DFT results

Calculations on the calcium platinum aluminum boride Ca2Pt6AlB [#166] with r2SCAN yield an interband ε2 at 0.5 eV of 27, an interband ε2 at 0.75 eV of 20, an interband ε2 at 1 eV of 18, an interband ε2 at 1.25 eV of 23, an interband ε2 at 1.5 eV of 26 and an interband ε2 at 2 eV of 18.